Formula  Symmetry  System  Functional  Remark  Result
zinc-blende gallium(III) arsenide  F-43m, No. 216  Li_Ga, defects of charge -2 at 1 × 10²⁰ cm⁻³, no scattering by free electrons or holes  PBEsol (partly with r²SCAN force constants) + T-matrix and Boltzmann transport  the same calculation in r2SCAN missed its lab check on dopants that give free carriers; the change in the bonds probably reaches beyond the atoms calculated; from a small supercell, whose images affect the defect strongly  phonon thermal conductivity at 300 K with the defect's mass mismatch but unchanged force constants 30.5 W/(m·K)
N(CH3)2* + O* -> CH3NCH2* + OH* on Mo (110)  -  -  rev-vdW-DF2  this method missed its lab check; a lower path, on which other bonds change too, may exist  activation barrier with respect to the separately adsorbed reactants 1.34 eV